First-principles data

| crystal | symmetry | system | method | remark | result |
|---|---|---|---|---|---|
| ordered Zr0.5Hf0.25Ti0.25GeSi | #5 | - | LDA | doubtful: it includes the strain energy of another functional's geometry | formation energy -0.58 eV per atom |
| CdHgSSe | R3m | As substituting for Se, 14.3% As | PBE | - | lattice constant a 4.305 Å; lattice constant c 21.20 Å; mean distance from the doped site to its 4 nearest neighbours 2.607 Å; change in volume per atom -0.135 % |
| ordered W0.5Mo0.5SeTe | #156 | - | PBEsol | - | computed widest gap near the Fermi level 0.625 eV; computed gap between filled and empty levels 0.625 eV |
| GeZrO4 | #65 | (010) face, 13.4 Å thick | r²SCAN | - | mean distance to the nearest neighbour 1.924 Å; distance between the film's outermost nuclei 12.72 Å; shortest distance between two atoms 1.840 Å |